When CeInPd₂ (space group Fm3̄m, #225) is calculated with AM05, the magnetization M is 0.11 μ_B/atom.

When AuCaF₅ (space group P1̄, #2) is calculated with DFT-PBEsol, the εs is 6.1.

We ran DFT-r2SCAN on AgHfZr₂ (space group P4/mmm, #123) (under biaxial strain of +1% in the (110) plane) and found that its unit-cell edge length a is 3.183 angstrom, its unit-cell parameter c is 8.503 angstrom, its density ρ is 9.040 g/cm3, its average nearest-neighbour interatomic distance is 3.055 angstrom, its shortest Ag–X distance (X in the first shell) is 3.031 angstrom and its maximum distance from Ag to its first-shell neighbors is 3.183 angstrom.

When ordered PbS₀.₅Se₀.₅ (space group P4/nmm, #129) is calculated with r2SCAN+rVV10, the density ρ is 7.880 g/cm3, the average nearest-neighbour interatomic distance is 2.979 angstrom, the unit-cell edge length a is 4.275 angstrom, the unit-cell parameter c is 12.12 angstrom and the average of the 3 shortest interatomic distances from the Pb site is 3.005 angstrom.